DFT results

formula & functional & remark & metal gate effective work function [eV] \\
\hline
crystalline MoAlN$_2$/a-Al$_2$O$_3$ gate stack, with 2 interfacial O atoms per nm² & r²SCAN & a learned potential made the glass; this method failed its lab check & 4.224 \\
Re$_3$Ru/a-ZrO$_2$ gate stack & r²SCAN & a learned potential made the glass; this method failed a lab check: effective work function on HfO₂ & 4.346 \\
crystalline Hf$_3$ZrC$_4$/a-HfO$_2$ gate stack, with 4.5 interfacial O atoms per nm² & r²SCAN & a learned potential made the glass; this method failed its lab check & 3.387 \\
RhSc/a-ZrO$_2$ gate stack & r²SCAN & a learned potential made the glass; this method failed a lab check: effective work function on HfO₂ & 3.714 \\
crystalline NbC/a-ZrO$_2$ gate stack, with 2 interfacial O atoms per nm² & r²SCAN & a learned potential made the glass; this method failed its lab check & 4.720 \\
crystalline TaVC$_2$/a-HfSiO$_4$ gate stack, with 7 interfacial O atoms per nm² & r²SCAN & a learned potential made the glass; this method failed its lab check & 4.308 \\
Tl$_3$W/a-Al$_2$O$_3$ gate stack & r²SCAN & a learned potential made the glass; this method failed a lab check: effective work function on HfO₂ & 4.021 \\
Bi$_3$In/a-HfO$_2$ gate stack & r²SCAN & a learned potential made the glass; this method failed a lab check: effective work function on HfO₂ & 4.098 \\